{"compound": "gallium antimonide (GaSb)", "system": "hydrogen interstitial (H_i), charge +1, C3v symmetry, atom: the defect's H, with 1 Sb and 1 Ga as neighbours", "method": "r²SCAN", "Einstein wavenumber ν̃_E in the stiffest direction with the remaining atoms held fixed [cm-1]": 1778, "Einstein wavenumber along the intermediate principal axis (all other atoms fixed) [cm-1]": 327, "Einstein wavenumber along the softest principal axis (all other atoms fixed) [cm-1]": 325}
{"compound": "layered hexagonal (held flat) GaN with Be on 12.5% of the cation sites and Sn on 12.5% of the cation sites", "system": "stress-free, one quasi-random Ga36Be6Sn6N48 cell", "method": "GGA-PBEsol", "remark": "not checked against measurements", "ΔE relative to wurtzite [meV per formula unit]": 395.9}
{"compound": "N-terminated ε-TaN(10-11) surface with one N atom 2.4 Å below it replaced by In", "method": "r2SCAN+rVV10 on rescaled rev-vdW-DF2 geometries", "remark": "the same calculation in rev-vdW-DF2 missed its lab check on pure metals; metastable, as a structure with a displaced host atom lies over 1 eV lower; reference state: metastable, as a structure with a displaced host atom lies over 1 eV lower", "segregation energy E_seg with respect to the same type of site at a depth of 4.8 Å (negative if this site is favoured) [eV]": -1.08}
{"compound": "ZnF2(110)", "system": "ligand transfer F* + AlCl2(CH3) → Cl* + AlFCl(CH3), which hands Cl to a top Zn atom (originally bonded to 5 F), 1.65 nm² cell", "method": "HSE06-D3(BJ)//r2SCAN+rVV10", "remark": "not checked against measurements", "E_ads before reaction (negative = bound) [eV]": -2.59, "energy change of reaction, separated reactants to products after desorption [eV]": -0.46}
{"compound": "clean Ge(100)-p(2×2) with buckled dimers", "system": "Cl atom (bonded to Ge of the surface) of the adsorbed product of the step AlCl3 → AlCl2* + Cl*, coverage 0.78 × 10¹⁴ cm⁻²", "method": "HSE06 ΔSCF on r2SCAN+rVV10 geometries", "remark": "not checked against measurements; the product may have lower forms", "Cl 2p3/2 binding energy minus that of Cl bonded to Al in gaseous AlCl3 [eV]": -3.44}
{"compound": "m-zirconia", "system": "complex of aluminum replacing zirconium and strontium replacing zirconium (AlZr–SrZr), ground-state configuration in each charge state", "method": "HSE", "remark": "not checked against measurements", "change in defect formation energy at -1.5% volumetric strain under hydrostatic deformation, charge state -3, Fermi level at the VBM [meV]": 191, "change in defect formation energy at +1.5% volumetric strain under hydrostatic deformation, charge state -3, Fermi level at the VBM [meV]": -149, "change in defect formation energy at -2% biaxial strain in the (001) plane for charge state -3, with the Fermi level at the VBM [meV]": 472, "change in defect formation energy at +2% biaxial strain in the (001) plane for charge state -3, with the Fermi level at the VBM [meV]": -371, "ΔE_f (q = -3, E_F = E_VBM) at -1% strain under uniaxial stress along [100] [meV]": 167, "ΔE_f (q = -3, E_F = E_VBM) at +1% strain under uniaxial stress along [100] [meV]": -166}
{"compound": "gallium nitride (GaN)", "system": "complex of boron replacing gallium and cadmium replacing gallium (BGa–CdGa), ground-state configuration in each charge state", "method": "DD-r2SCAN", "remark": "not checked against measurements", "relaxation volume in charge state -1 with the Fermi level at the valence band maximum [Å³]": -4.6, "relaxation volume of the defect with charge -1, electron chemical potential at the CBM [Å³]": -10.6, "formation energy shift per percent of tensile biaxial (001) strain, q = -1, at E_F = E_V [meV/%]": 108, "strain sensitivity of the defect formation energy under [100] uniaxial tensile stress, signed minimum over orientations (q = -1, Fermi level at VBM) [meV/%]": 12, "max. dE_f/dε over orientations (uniaxial stress ∥ [100], tensile ε > 0, q = -1, E_F = E_VBM) [meV/%]": 51}
{"compound": "the reaction Rh(acac)(cod)* + O* → Rh(cyclo[CH2CH2CHCHCH2CHCHCH])(acac)* + OH* on Rh(211)", "system": "acac: acetylacetonate, cod: 1,5-cyclooctadiene", "method": "rev-vdW-DF2", "remark": "this method missed its lab check; the barrier may be far too high, as the path may not begin at the reactant's lowest pose", "energy barrier measured from the isolated adsorbed reactants [eV]": 1.58}
{"compound": "bond-breaking step that turns adsorbed SiHF3 into adsorbed SiF3 plus hydrogen adatom on Co/Si-terminated CoSi2(110)", "method": "harmonic transition-state theory on RPBE//rev-vdW-DF2", "remark": "it probably has a faster way to split", "log10(k_1/s⁻¹), forward step, T = 200 °C": 4.9, "log10(k_1/s⁻¹), forward step, T = 300 °C": 6.1, "log10(k_1/s⁻¹), forward step, T = 400 °C": 7.0, "log₁₀(k_−1/s⁻¹), reverse step, per site with θ = 1 for each reacting adsorbate, T = 300 °C": 2.9, "common logarithm of the reaction probability per molecule striking the surface from the gas at 300 °C": -9.9}
{"compound": "Mo-doped Zn2SnO4 (P4122), 12.5% Mo_Zn, 3.1×10²¹ cm⁻³", "system": "ordered neutral dopants, site CN = 6 (O neighbors), undoped-host lattice (r2SCAN), w/o SOC", "method": "TASK on r2SCAN geometries", "remark": "the same calculation in HSE06 missed its lab check", "Burstein–Moss shift of the undoped host at the same electron concentration in the rigid-band approximation [eV]": 1.800, "optical effective mass of the undoped host in the rigid-band approximation at the same electron concentration [mₑ]": 0.619, "unscreened plasma frequency ħω_p (rigid-band model of the undoped host, same electron density) [eV]": 2.62}
{"compound": "excess Au atom dissolved in fluorosilicate glass (SiOF) at 7% F", "system": "E_F = E_g/2 above the VBM", "method": "r²SCAN", "remark": "not checked against measurements; the glass is a bond-switching model", "q of the most stable charge state [e]": 0.00}
{"compound": "SiCl2* → SiCl* + Cl* on Ni/Si-terminated NiSi(111) with 3.5 Cl/nm² preadsorbed", "system": "A = 1.16 nm²", "method": "harmonic transition-state theory on optB88-vdW//rev-vdW-DF2", "remark": "the same calculation in rev-vdW-DF2 missed its lab check on clean surfaces' barriers; the saddle has no imaginary mode on a rigid slab; the surface itself rearranges", "log10(k_1/s⁻¹), forward step, T = 200 °C": 9.4, "log10(k_1/s⁻¹), forward step, T = 300 °C": 9.9, "log10(k_1/s⁻¹), forward step, T = 400 °C": 10.3, "log₁₀(k_−1/s⁻¹), reverse step, per site with θ = 1 for each reacting adsorbate, T = 300 °C": 4.8}